compound & space group & system & functional & result \\
\hline
Ta2NbC3 & Immm & +5.4% shear strain between [100] and [010] & DFT (LDA) & near-Fermi-level density of states (DOS, window half-width ≈ 0.2 eV) 0.308 states/eV per atom; E_strain 17.88 meV/atom; tangential stress 9.958 GPa \\
hexagonal diamond tin & - & - & DFT (LDA) & near-Fermi-level density of states (DOS, window half-width ≈ 0.2 eV) 0.054 states/eV per atom \\
beta′-MgAg & - & P = 4 GPa & PBE+D3(BJ) & near-Fermi-level density of states (DOS, window half-width ≈ 0.2 eV) 0.268 states/eV per atom; average electron speed at the Fermi level 12.88 10⁵ m/s; isotropically averaged Drude plasma energy 8.699 eV; orientation-averaged ρλ product 8.857 10⁻¹⁶ Ω m² \\
tetragonal HfTlAlBi2 & P-4m2, #115 & -2.4% (100) biaxial strain, out-of-plane dimension fixed & DFT-PBEsol & near-Fermi-level density of states (DOS, window half-width ≈ 0.2 eV) 0.670 states/eV per atom; E_strain 9.883 meV/atom; mean in-plane stress σ∥ (positive = tensile) -2.273 GPa \\